Computed values

| Formula | Space group | Case | Theory | Remark | Defect formation enthalpy ΔHf [eV] |
|---|---|---|---|---|---|
| monoclinic ordered W0.75Mo0.25Si2 | C2/m, no. 12 | neutral hydrogen interstitial, vs. pure elements, 36 atoms/cell | RPBE | doubtful: it includes the strain energy of another functional's geometry | 1.68 |
| trigonal TaWMoP3 | P3m1, no. 156 | neutral tungsten vacancy, vs. pure elements, 24 atoms/cell | DFT (PBEsol) | - | 2.19 |
| gamma-GaSe | - | neutral gallium vacancy (site 2 of 2), Ga-rich case, periodic cell with 28 atoms | PBE+D3(BJ) | - | 2.40 |
| zinc blende ZnS | - | neutral zinc vacancy, Zn-rich case, periodic cell with 32 atoms | PET-OMat-S (machine-learned potential) | - | 4.18 |
| monoclinic PdCu4Al4Sn | Cm, no. 8 | neutral aluminum on the copper site (next to 4 Al, 3 Cu, 1 Pd and 2 Sn), vs. pure elements, 30 atoms/cell | DFT (PBEsol) | - | 0.83 |
| rhombohedral In2CTe | R3m, no. 160 | neutral carbon vacancy, vs. pure elements, 28 atoms/cell | DFT (PBE) | - | -1.67 |
| trigonal ordered In0.375Ga0.25Al0.375N | P3m1, no. 156 | neutral aluminum on the gallium site (site 2 of 2), vs. pure elements, 48 atoms/cell | DFT (PBEsol) | - | -1.70 |
| trigonal Na5LiF6 | P-3m1, no. 164 | neutral fluorine vacancy (site 2 of 3), vs. pure elements, 36 atoms/cell | vdW-DF-cx | doubtful: it includes the strain energy of another functional's geometry | 6.82 |
| trigonal VSi3C4 | P3m1, no. 156 | neutral carbon vacancy (site 2 of 4), vs. pure elements, 32 atoms/cell | DFT (PBE) | - | 2.16 |
| trigonal FeI2 | P-3m1, no. 164 | neutral iodine vacancy, I-rich case, periodic cell with 24 atoms | rev-vdW-DF2 | - | 1.26 |
| cubic Ho3ScN4 | Pm-3m, no. 221 | neutral nitrogen vacancy (next to 6 Ho), vs. pure elements, 32 atoms/cell | PET-OMat-S (machine-learned potential) | not the ground state | 3.52 |
| cubic PdTe2 | Pa-3, no. 205 | neutral native tellurium interstitial, Te-rich case, periodic cell with 24 atoms | PET-OMat-S (machine-learned potential) | - | 2.91 |